Calculated properties

Calculations on Cd8Se5Te3 (#156) (-2% biaxial strain in the (0001) plane) with DFT (PBEsol) yield a strain-induced change in total energy of 6.411 meV atom⁻¹ and a mean in-plane stress (negative in compression) of -1.563 GPa.

With MACE-MPA-0 (machine-learned potential), we obtain for Mo2W (#69) (+2% uniaxial strain along [010]) a strain-induced change in total energy of 5.991 meV atom⁻¹ and a uniaxial stress (+ tensile, − compressive) of 6.022 GPa.

Calculations on MgBrI (#156) (-0.8% uniaxial strain along [11-20]) with PET-MAD-S 1.6+D3(BJ) (machine-learned potential) yield a strain-induced change in total energy of 0.370 meV atom⁻¹ and a uniaxial stress (+ tensile, − compressive) of -0.465 GPa.

Calculations on cubic CsPbCl3 (Pm-3m) (-0.8% biaxial strain in the (001) plane) with SevenNet-0 (machine-learned potential) yield a strain-induced change in total energy of 0.821 meV atom⁻¹ and a mean in-plane stress (negative in compression) of -0.438 GPa.

With PET-MAD-S 1.6 (machine-learned potential), we obtain for MoNbN2 (#8) (+1% biaxial strain in the (001) plane) a strain-induced change in total energy of 3.812 meV atom⁻¹ and a mean in-plane stress (negative in compression) of 5.933 GPa.

Calculations on Ni2Co3Si10 (#71) (+2.4% uniaxial strain along [100], other dimensions held) with PET-OMat-S (machine-learned potential) yield a strain-induced change in total energy of 5.003 meV atom⁻¹ and a uniaxial stress (+ tensile, − compressive) of 4.993 GPa.

With Vashishta (force field), we obtain for wurtzite InP (#186) (+2% biaxial strain in the (0001) plane, other dimensions held) a strain-induced change in total energy of 8.996 meV atom⁻¹ and a mean in-plane stress (negative in compression) of 2.651 GPa.

Calculations on Cd4S2SeTe (P3m1) (+1.2% shear strain between [0001] and [1-100]) with Stillinger-Weber (force field) yield a strain-induced change in total energy of 0.360 meV atom⁻¹ and a σ_shear of 0.346 GPa.

With DFT (PBEsol), we obtain for an isolated sheet of MoSe2 (+0.5% uniaxial strain along a shortest lattice vector) a strain-induced change in total energy of 0.244 meV atom⁻¹ and an in-plane uniaxial stress (+ tensile, − compressive) of 0.553 N/m.

Calculations on Rb2PdCl4 (P4/mmm) (+2.4% biaxial strain in the (001) plane, other dimensions held) with DFT (PBE) yield a strain-induced change in total energy of 1.428 meV atom⁻¹ and a mean in-plane stress (negative in compression) of 0.561 GPa.

Calculations on MoNbTe4 (#187) (+3.6% biaxial strain in the (0001) plane) with rev-vdW-DF2 (remark: doubtful) yield a strain-induced change in total energy of 26.67 meV atom⁻¹.

With EAM (force field), we obtain for hcp Ag (P63/mmc) (-1% biaxial strain in the (0001) plane) a strain-induced change in total energy of 2.190 meV atom⁻¹ and a mean in-plane stress (negative in compression) of -2.105 GPa.

Calculations on AlGa2In3P6 (#8) (+1% uniaxial strain along [100]) with PET-MAD-S 1.6+D3(BJ) (machine-learned potential) yield a strain-induced change in total energy of 0.859 meV atom⁻¹ and a uniaxial stress (+ tensile, − compressive) of 1.217 GPa.

Calculations on WTa3C4 (#12) (+3% biaxial strain in the (001) plane, other dimensions held) with PET-OMAD-S (machine-learned potential) yield a strain-induced change in total energy of 41.78 meV atom⁻¹ and a mean in-plane stress (negative in compression) of 19.48 GPa.

Calculations on In2Sc4YN7 (#160) (-2% biaxial strain in the (11-20) plane) with PET-OMAD-S (machine-learned potential) yield a strain-induced change in total energy of 12.45 meV atom⁻¹ and a mean in-plane stress (negative in compression) of -8.504 GPa.

With PET-MAD-S 1.6 (machine-learned potential), we obtain for BiAlSc2O6 (#146) (+2% biaxial strain in the (0001) plane, other dimensions held) a strain-induced change in total energy of 12.28 meV atom⁻¹ and a mean in-plane stress (negative in compression) of 8.260 GPa.

Calculations on Sr2AsH (P4/mmm) (-2% biaxial strain in the (001) plane) with DFT (PBE) yield a strain-induced change in total energy of 7.342 meV atom⁻¹ and a mean in-plane stress (negative in compression) of -2.238 GPa.

Calculations on KHgSb (P63/mmc) (-1.5% uniaxial strain along [1-100]) with PET-OMAD-S (machine-learned potential) yield a strain-induced change in total energy of 1.641 meV atom⁻¹ and a uniaxial stress (+ tensile, − compressive) of -1.024 GPa.

Calculations on MoTaV2O8 (#65) (-1.5% uniaxial strain along [100]) with SevenNet-l3i5 (machine-learned potential) yield a strain-induced change in total energy of 0.998 meV atom⁻¹ and a uniaxial stress (+ tensile, − compressive) of -3.165 GPa.

Calculations on Pb5SSeTe3 (#107) (-1.6% uniaxial strain along [001]) with DFT-LDA yield a strain-induced change in total energy of 3.137 meV atom⁻¹ and a uniaxial stress (+ tensile, − compressive) of -2.290 GPa.

Calculations on Cd2Zr2P3Cl3 (C2/m) (+1% uniaxial strain along [001]) with PBE+D3(BJ) yield a strain-induced change in total energy of 0.510 meV atom⁻¹ and a uniaxial stress (+ tensile, − compressive) of 0.733 GPa.

With PBE+D3, we obtain for an isolated sheet of InS (+1.6% biaxial strain in its plane) a strain-induced change in total energy of 3.856 meV atom⁻¹ and an average in-plane stress σ_2D (+ tensile, − compressive) of 1.099 N/m.

Calculations on MnCdSe2 (#6) (+1% biaxial strain in the (100) plane) with PET-OMat-S (machine-learned potential) yield a strain-induced change in total energy of 1.304 meV atom⁻¹ and a mean in-plane stress (negative in compression) of 0.743 GPa.

Calculations on beta-Si3N4 (#176) (+1% biaxial strain in the (10-10) plane, other dimensions held) with PET-MAD-S 1.6 (machine-learned potential) yield a strain-induced change in total energy of 3.660 meV atom⁻¹ and a mean in-plane stress (negative in compression) of 5.503 GPa.